Calculated properties

a shorted capacitor of polar (Pca21) ZrO2 (001) between Ni-ended NiSi2(001) electrodes, 8 cation planes thick, fluorite-type NiSi2 strained to fit the film, abrupt single-domain model, polarization counted from cubic fluorite by PBEsol with a finer k-mesh on r2SCAN+rVV10 geometries (remark: the same calculation in HSE06 missed its lab check; the electrode is strained by up to 5.8%) => electron injection barrier at the electrode to which the polarization points 2.42 eV, hole Schottky barrier height with polarization pointing toward the interface 1.40 eV
a shorted capacitor of polar (Pca21) Hf0.5Zr0.5O2 (001) between Ta-ended TaN(111) electrodes, 8 cation planes thick, ordered alloy, rock-salt TaN strained to fit the film, abrupt single-domain model, polarization counted from cubic fluorite, with 1/2 O removed and 1/2 N added for each outermost cation at its top interface, polarized away from the top interface by RPBE on r2SCAN+rVV10 geometries (remark: the same calculation in HSE06 missed its lab check; an electrode reconstructed) => n-type Schottky barrier with polarisation pointing away from the interface 1.21 eV, electron injection barrier at the electrode to which the polarization points 1.66 eV, φ$_{Bp}$ at the interface where P points from the electrode into the film 2.96 eV, hole Schottky barrier height with polarization pointing toward the interface 2.50 eV